CaCd2O3 (space group P-3m1) by DFT (r2SCAN) -> density of states effective mass for electrons 0.26 mₑ, effective DOS Nc (T = 300 K) 3.2e+18 cm^-3, energy separation to the next conduction band 3.39 eV, mh* 1.1 mₑ, hole density-of-states effective mass 2.9 mₑ, valence band effective density of states Nv at 300 K 1.3e+20 cm^-3
Rb2SeI2Br4 (space group I4/m, no. 87) by r²SCAN+rVV10 -> density of states effective mass for electrons 0.89 mₑ, effective DOS Nc (T = 300 K) 2.1e+19 cm^-3, energy separation to the next conduction band 1.19 eV, mh* 1.2 mₑ, hole density-of-states effective mass 3.4 mₑ, valence band effective density of states Nv at 300 K 1.6e+20 cm^-3
Na2LaYTe4 (space group P2/m, no. 10) by r²SCAN+rVV10 -> density of states effective mass for electrons 0.89 mₑ, effective DOS Nc (T = 300 K) 2.1e+19 cm^-3, energy separation to the next conduction band 0.04 eV, mh* 0.84 mₑ, hole density-of-states effective mass 1.3 mₑ, valence band effective density of states Nv at 300 K 3.8e+19 cm^-3
NaAcS2 (space group I4_1/amd, no. 141) by r²SCAN+rVV10 -> density of states effective mass for electrons 1.4 mₑ, effective DOS Nc (T = 300 K) 4.2e+19 cm^-3, energy separation to the next conduction band 0.00 eV, mh* 1.6 mₑ, hole density-of-states effective mass 4.3 mₑ, valence band effective density of states Nv at 300 K 2.3e+20 cm^-3
Ca3MgMnO6 (space group R-3c, no. 167) by r²SCAN+U -> density of states effective mass for electrons 8.8 mₑ, effective DOS Nc (T = 300 K) 6.6e+20 cm^-3, ΔE to next CB (same spin) 0.00 eV, mh* 5.5 mₑ, hole density-of-states effective mass 4.5 mₑ, valence band effective density of states Nv at 300 K 2.4e+20 cm^-3
KUCl6 (space group C2) by r²SCAN+U -> density of states effective mass for electrons 10 mₑ, effective DOS Nc (T = 300 K) 8.3e+20 cm^-3, ΔE to next CB (same spin) 0.00 eV, energy of the opposite-spin conduction band minimum above the CBM 0.44 eV, hole density-of-states effective mass 25 mₑ, valence band effective density of states Nv at 300 K 3.1e+21 cm^-3
YAlWO6 (space group P-31c, no. 163) by DFT (r2SCAN) -> density of states effective mass for electrons 1.3 mₑ, effective DOS Nc (T = 300 K) 3.9e+19 cm^-3, energy separation to the next conduction band 0.08 eV, mh* 3.0 mₑ, hole density-of-states effective mass 8.7 mₑ, valence band effective density of states Nv at 300 K 6.4e+20 cm^-3
Cs2NaAsO4 (space group P21/m) by DFT (r2SCAN) -> density of states effective mass for electrons 0.42 mₑ, effective DOS Nc (T = 300 K) 6.8e+18 cm^-3, energy separation to the next conduction band 1.29 eV, mh* 7.4 mₑ, hole density-of-states effective mass 11 mₑ, valence band effective density of states Nv at 300 K 9.1e+20 cm^-3
Rb3Mn2GeCl9 (space group P-3m1, no. 164) by r²SCAN+U+rVV10 -> density of states effective mass for electrons 0.59 mₑ, effective DOS Nc (T = 300 K) 1.1e+19 cm^-3, ΔE to next CB (same spin) 0.56 eV, mh* 1.3 mₑ, hole density-of-states effective mass 2.2 mₑ, valence band effective density of states Nv at 300 K 8.2e+19 cm^-3
Ba3Al2As4 (space group Pnma, no. 62) by r²SCAN+rVV10 -> density of states effective mass for electrons 1.5 mₑ, effective DOS Nc (T = 300 K) 4.7e+19 cm^-3, energy separation to the next conduction band 0.00 eV, mh* 1.3 mₑ, hole density-of-states effective mass 1.5 mₑ, valence band effective density of states Nv at 300 K 4.7e+19 cm^-3
AcCu2GaS4 (space group I222) by DFT (r2SCAN) -> density of states effective mass for electrons 0.62 mₑ, effective DOS Nc (T = 300 K) 1.2e+19 cm^-3, energy separation to the next conduction band 1.05 eV, mh* 0.55 mₑ, hole density-of-states effective mass 0.55 mₑ, valence band effective density of states Nv at 300 K 1e+19 cm^-3
Rb2Rh2USe6 (space group C2/m) by r²SCAN+rVV10 -> density of states effective mass for electrons 2.3 mₑ, effective DOS Nc (T = 300 K) 8.6e+19 cm^-3, ΔE to next CB (same spin) 0.29 eV, mh* 40 mₑ, hole density-of-states effective mass 15 mₑ, valence band effective density of states Nv at 300 K 1.4e+21 cm^-3
Mn3VI8 (space group R-3m, no. 166) by r²SCAN+U+rVV10 -> density of states effective mass for electrons 3.4 mₑ, effective DOS Nc (T = 300 K) 1.6e+20 cm^-3, ΔE to next CB (same spin) 0.00 eV, mh* 1.9 mₑ, hole density-of-states effective mass 3.8 mₑ, valence band effective density of states Nv at 300 K 1.8e+20 cm^-3
NiSiSe (space group Pca2_1, no. 29) by DFT (r2SCAN) -> density of states effective mass for electrons 1.2 mₑ, effective DOS Nc (T = 300 K) 3.2e+19 cm^-3, energy separation to the next conduction band 0.12 eV, mh* 0.36 mₑ, hole density-of-states effective mass 1.0 mₑ, valence band effective density of states Nv at 300 K 2.7e+19 cm^-3
BSeF (space group P3m1) by r²SCAN+rVV10 -> density of states effective mass for electrons 4.2 mₑ, effective DOS Nc (T = 300 K) 2.1e+20 cm^-3, energy separation to the next conduction band 1.54 eV, mh* 0.55 mₑ, hole density-of-states effective mass 2.0 mₑ, valence band effective density of states Nv at 300 K 7.3e+19 cm^-3
Ni2PtF8 (space group C2/m) by r²SCAN+U -> density of states effective mass for electrons 5.7 mₑ, effective DOS Nc (T = 300 K) 3.4e+20 cm^-3, ΔE to next CB (same spin) 0.05 eV, mh* 12 mₑ, hole density-of-states effective mass 15 mₑ, valence band effective density of states Nv at 300 K 1.5e+21 cm^-3
Rb3(B12H12)Br (space group R-3m) by DFT (r2SCAN) -> density of states effective mass for electrons 0.43 mₑ, effective DOS Nc (T = 300 K) 7.1e+18 cm^-3, energy separation to the next conduction band 0.69 eV, mh* 3.5 mₑ, hole density-of-states effective mass 8.9 mₑ, valence band effective density of states Nv at 300 K 6.7e+20 cm^-3
LaMo2SbO9 (space group C2/c) by DFT (r2SCAN) -> density of states effective mass for electrons 4.4 mₑ, effective DOS Nc (T = 300 K) 2.3e+20 cm^-3, energy separation to the next conduction band 0.00 eV, mh* 9.5 mₑ, hole density-of-states effective mass 5.7 mₑ, valence band effective density of states Nv at 300 K 3.4e+20 cm^-3
ordered Mg0.5Zn0.5O (space group P3m1, no. 156) by DFT (r2SCAN) -> density of states effective mass for electrons 0.29 mₑ, effective DOS Nc (T = 300 K) 3.8e+18 cm^-3, mh* 3.5 mₑ, hole density-of-states effective mass 5.6 mₑ, valence band effective density of states Nv at 300 K 3.4e+20 cm^-3, E(VB) − E(VB−1) 0.00 eV
Cs2ZnSe2 (space group Ibam) by r²SCAN+rVV10 -> density of states effective mass for electrons 0.26 mₑ, effective DOS Nc (T = 300 K) 3.3e+18 cm^-3, energy separation to the next conduction band 1.07 eV, mh* 2.1 mₑ, hole density-of-states effective mass 4.9 mₑ, valence band effective density of states Nv at 300 K 2.8e+20 cm^-3
GeVTe6 (space group C2/m) by r²SCAN+rVV10 -> density of states effective mass for electrons 1.0 mₑ, effective DOS Nc (T = 300 K) 2.5e+19 cm^-3, ΔE to next CB (same spin) 0.13 eV, mh* 0.24 mₑ, hole density-of-states effective mass 0.58 mₑ, valence band effective density of states Nv at 300 K 1.1e+19 cm^-3
ordered BaTe0.5Se0.375S0.125 (space group R-3m, no. 166) by r²SCAN+rVV10 -> density of states effective mass for electrons 0.97 mₑ, effective DOS Nc (T = 300 K) 2.4e+19 cm^-3, energy separation to the next conduction band 0.00 eV, mh* 0.80 mₑ, hole density-of-states effective mass 1.4 mₑ, valence band effective density of states Nv at 300 K 4e+19 cm^-3
Ba5P3H (space group P6_3/mcm, no. 193) by r²SCAN+rVV10 -> density of states effective mass for electrons 0.89 mₑ, effective DOS Nc (T = 300 K) 2.1e+19 cm^-3, energy separation to the next conduction band 0.00 eV, mh* 0.36 mₑ, hole density-of-states effective mass 0.36 mₑ, valence band effective density of states Nv at 300 K 5.5e+18 cm^-3
C12H28N6NiO6 (space group P-1, no. 2) by r²SCAN+rVV10 -> density of states effective mass for electrons 6.7 mₑ, effective DOS Nc (T = 300 K) 4.4e+20 cm^-3, ΔE to next CB (same spin) 0.06 eV, energy of the opposite-spin conduction band minimum above the CBM 0.03 eV, mh* 4.8 mₑ, hole density-of-states effective mass 3.4 mₑ